Simulation summary

Calculations on a free-standing (110)-cut slab of CaF₂-type CeO2 (Fm-3m) containing 8 cation planes (bare surfaces) with r²SCAN+rVV10 (remark: not checked against measurements) yield a tensile (+) or compressive (−) surface stress along the cell's 5.43 Å axis of -0.63 N/m, a surface stress τ transverse to the 5.43 Å unit-cell edge (τ > 0 tensile) of 3.52 N/m and a magnitude of the shear component of the surface stress along the 5.43 Å axis of 0.01 N/m.